DFT results

* InAl3As4 in P-43m, B_In, alloy with ordered site occupancies: r2SCAN meta-GGA d_min(B–As), q = 0 2.17 Å, displacement of B from the lattice site in charge state 0 0.02 Å